Crystal & Space group & System & Functional & Remark & Result \\
\hline
zinc-blende GaAs & F-43m & Br on As's site & r²SCAN & - & distance from the Br atom to its nearest neighbour, Ga (charge +2) 2.72 Å; displacement of the Br atom from the lattice site (charge +2) 0.06 Å; distance from the Br atom to its nearest neighbour, Ga (charge 0) 2.52 Å; displacement of the Br atom from the lattice site (charge 0) 0.83 Å \\
the gas-phase oxidative addition MoI4 + NH3 → MoH(NH2)I4 & - & - & transition-state theory with Eckart tunneling on ωB97M-V//ωB97X-D3(BJ) & this method missed its lab check on rates; needs a change of spin, so may be far slower; may be far slower at low pressure & log10 of the reaction probability per collision (100 °C, singlet path, high-pressure limit) -28.1; log10 of the reaction probability per collision (200 °C, singlet path, high-pressure limit) -23.1; log10 of the reaction probability per collision (300 °C, singlet path, high-pressure limit) -19.8; log10 of the reaction probability per collision (400 °C, singlet path, high-pressure limit) -17.4 \\
hafnon (HfO4Si) & - & (Vac_O + H_i) complex, charge -2, spin 1/2, about C1 symmetry & PBEsol on HSE06 geometries & - & net spin on all the H atoms 0.11 electrons; net spin on all the Hf atoms 0.53 electrons; net spin on all the O atoms 0.25 electrons; net spin on all the Si atoms 0.11 electrons \\
amorphous In2O3 & - & In atom (bonded to 6 O at 2.06 to 2.57 Å), defect-free, quenched sample 3 & r²SCAN & such values missed their lab check, which had only other elements; a learned potential made the glass & quadrupole coupling C_Q of ¹¹⁵In -280 MHz; field-gradient asymmetry η 0.55 \\